DFT results

tantalum segregated at the Cu(111)∥C-terminated 3C-SiC(-1-1-1) coincidence interface, one solute atom per 0.72 nm², matched at 13:9 surface cells, rotated by 13.9°, SiC strained by -1.4% and -1.4% by r2SCAN (remark: not checked against measurements; an idealized interface, with no sites tried inside the SiC) => free-surface segregation energy from a substitutional site in bulk Cu (negative if bound) (solute on the Cu fracture surface) -0.25 eV
Ta at the fcc Cu Σ7 (321)[-111] symmetric tilt GB, one solute atom per 0.96 nm² by r2SCAN (remark: not checked against measurements) => free-surface segregation energy from a substitutional site in bulk Cu (negative if bound) (solute left where the cleavage finds it) 0.34 eV
Ar at the coincidence interface of Cu(111) with N-terminated TiN(111), one solute atom per 0.66 nm², matched at 4:3 surface cells, rotated by 30°, TiN strained by -2.4% and -2.4% by r2SCAN (remark: not checked against measurements; an idealized interface, with no sites tried inside the TiN) => free-surface segregation energy from a substitutional site in bulk Cu (negative if bound) (solute on the Cu fracture surface) -6.03 eV